Calculated properties

Within rev-vdW-DF2//r2SCAN+rVV10, tetrakis(dimethylamido)hafnium adsorbed on a full inhibitor layer of hexanethiol (bound by HexSH → C6H13S* + ½ H2; 6.1 per nm²) on clean W(110) surface (cell footprint 1.48 nm²) (remark: not checked against measurements) is found to have an E_ads of the molecule (negative = bound) of -0.45 eV.
HfCl4 adsorbed on a full inhibitor layer of aniline (bound by aniline → C6H6N* + ½ H2; 4.0 per nm²) on Ru(0001), with a quarter layer of O in hcp hollows (2×2) (1.76 nm² cell) was studied in r2SCAN+rVV10 (remark: not checked against measurements), where its E_ads of the molecule (negative = bound) equals -0.44 eV.
Within rev-vdW-DF2//r2SCAN+rVV10, tetrakis(ethylmethylamido)hafnium adsorbed on fluorine-functionalized amorphous SiO2 at a coverage of 4.1 F/nm² (cell footprint 1.45 nm²) (remark: not checked against measurements; one patch of a glass that a learned potential made; the slab has a lower form) is found to have an E_ads of the molecule (negative = bound) of -1.07 eV.
Within r2SCAN+rVV10, H2 adsorbed on TiN(111), with a full layer of O in the places of the next N, and H on one O in three, carrying the product of O-H* + MoF6 → O-MoF5* + HF (0.93 nm² cell) (remark: not checked against measurements) is found to have an E_ads of the molecule (negative = bound) of -0.11 eV.
Tris(acetylacetonato)ruthenium adsorbed on clean Cu(111) surface (cell footprint 1.48 nm²) was studied in r2SCAN+rVV10 (remark: a lower, reacted state exists), where its E_ads of the molecule (negative = bound) equals -1.18 eV.
Within r2SCAN+rVV10, (cyclopentadienyl)tris(dimethylamido)hafnium adsorbed on a full inhibitor layer of benzotriazole (bound by benzotriazole + OH* → C6H4N3* + H2O; 4.2 per nm²), less one molecule per cell, on amorphous HfO2 film surface with an areal OH density of 6.7/nm² (cell footprint 1.19 nm²) (remark: not checked against measurements; one patch of a glass that a learned potential made) is found to have an E_ads of the molecule (negative = bound) of -0.82 eV.
H2 adsorbed on amorphous TiO2 with 4.1 OH per nm², carrying the product of O-H* + Mo(MeCp)(CO)2(NO) → O-Mo(CO)2(NO)* + MeCpH (cell footprint 1.46 nm²) was studied in rev-vdW-DF2//r2SCAN+rVV10 (remark: not checked against measurements; one patch of a glass that a learned potential made), where its E_ads of the molecule (negative = bound) equals -0.30 eV.
Within r2SCAN+rVV10, MoCl5 adsorbed on a full inhibitor layer of bis(dimethylamino)dimethylsilane (bound by SiMe2(NMe2)2 → SiC4H12N* + C2H6N*; 1.3 per nm²), less one molecule per cell, on bare C54-phase TiSi2(001) (cell footprint 1.57 nm²) (remark: not checked against measurements; the slab has a lower form) is found to have an E_ads of the molecule (negative = bound) of -7.82 eV.